Computed values

Task: estimate the DFT (r2SCAN) result for CaEu3S4 (Pm-3m).
Answer: largest atomic moment 6.78 μB, magnetisation 1.23 T, size of the spin polarisation at Fermi level 89 % and lead of parallel spins over the best other order 16 meV per magnetic atom

Task: estimate the DFT (r2SCAN) result for USn3 (Pm-3m).
Answer: magnetic moment 0.00 μB per atom